formula	space group	case	method	remark	result
Ge5Si2C	Cmm2	under 4 GPa	GGA-PBEsol	-	mean density of states in a window of roughly ±0.2 eV centred on EF 0.072 states/eV per atom
C54 TiGe2	-	biaxially strained by +1% in the (001) plane	GGA-PBEsol	-	mean density of states in a window of roughly ±0.2 eV centred on EF 0.357 states/eV per atom; strain energy 2.179 meV per atom; mean in-plane stress σ∥ (positive = tensile) 2.307 GPa
Si4C3Ge	P-43m	biaxially strained by +1% in the (001) plane, cell otherwise fixed	BEEF-vdW	-	mean density of states in a window of roughly ±0.2 eV centred on EF 0.134 states/eV per atom; strain energy 2.708 meV per atom; mean in-plane stress σ∥ (positive = tensile) 3.426 GPa
Ag3Zn	Pm-3m	-	HSE06	doubtful: the k-mesh, or the interpolation on it, may be too coarse	mean density of states in a window of roughly ±0.2 eV centred on EF 0.276 states/eV per atom; average vF 11.83 10⁵ m/s
LaSnN	P4/nmm	with the lattice vectors of LaSnO	HSE06	-	mean density of states in a window of roughly ±0.2 eV centred on EF 0.685 states/eV per atom
ordered Ta0.5Nb0.5C	P-6m2	-	LDA	-	mean density of states in a window of roughly ±0.2 eV centred on EF 0.418 states/eV per atom; average vF 6.383 10⁵ m/s
HfZrTa2Si2	I4mm	-	HSE06	-	mean density of states in a window of roughly ±0.2 eV centred on EF 0.325 states/eV per atom; GH 80.85 GPa; polycrystalline Young's modulus (Hill) 209.5 GPa; elastic stiffness constant C11 224.3 GPa; elastic stiffness constant C12 186.1 GPa; elastic stiffness constant C13 90.05 GPa
Ba2CoZnN	P4/mmm	-	HSE06	-	mean density of states in a window of roughly ±0.2 eV centred on EF 0.498 states/eV per atom; GH 27.88 GPa; polycrystalline Young's modulus (Hill) 71.55 GPa; elastic stiffness constant C11 91.60 GPa; elastic stiffness constant C12 21.25 GPa; elastic stiffness constant C13 18.39 GPa
V2TaMoSi4	Pmm2	-	HISS	-	mean density of states in a window of roughly ±0.2 eV centred on EF 0.315 states/eV per atom
Mo2InC	R3m	-	optB88-vdW	-	mean density of states in a window of roughly ±0.2 eV centred on EF 0.590 states/eV per atom; average vF 4.361 10⁵ m/s
BaPtZnAl2	I4mm	-	r2SCAN-L	-	mean density of states in a window of roughly ±0.2 eV centred on EF 0.640 states/eV per atom
BaLa2O2	I4/mmm	-	HISS	-	mean density of states in a window of roughly ±0.2 eV centred on EF 0.675 states/eV per atom; GH 11.43 GPa; polycrystalline Young's modulus (Hill) 30.26 GPa; elastic stiffness constant C11 71.21 GPa; elastic stiffness constant C12 5.67 GPa; elastic stiffness constant C13 14.60 GPa
MoPt5	Cmmm	on the lattice of FePt5	r²SCAN	-	mean density of states in a window of roughly ±0.2 eV centred on EF 1.020 states/eV per atom
Nb5Cr	Cmmm	-	r²SCAN	-	mean density of states in a window of roughly ±0.2 eV centred on EF 1.212 states/eV per atom
Nb2S5	C2/m	-	vdW-DF3-opt2	-	mean density of states in a window of roughly ±0.2 eV centred on EF 0.107 states/eV per atom
Sr2IrRuFe2Si4	C222	-	LDA	-	mean density of states in a window of roughly ±0.2 eV centred on EF 0.655 states/eV per atom